Calculated properties

transition-state theory on HSE06-D3(BJ)//r2SCAN+rVV10 (no better than guessing on published processes) predicts that the initial uptake of PCl3 with no inhibitor on (2×1)-reconstructed Ge(100) with each dimer atom capped by a single H compared with amorphous SiO2 bearing 4.1 OH/nm² (precursor partial pressure 10 Pa) (remark: r2SCAN+rVV10 missed its lab check on sticking probabilities; first steps on ideal surfaces, not a film's selectivity; one patch of a glass that a learned potential made; the limits are for a further step that takes 1 s or no time; the slab has a lower form; this approach missed its lab check on selectivity; uptake on H-terminated Ge is rough) has a lower-limit uptake-rate ratio of hydrogen-passivated germanium to SiO2 at 400 °C (log10 scale) of -1.3, a lower-limit uptake-rate ratio of hydrogen-passivated germanium to SiO2 at 500 °C (log10 scale) of -2.7 and a lower-limit uptake-rate ratio of hydrogen-passivated germanium to SiO2 at 600 °C (log10 scale) of -3.8.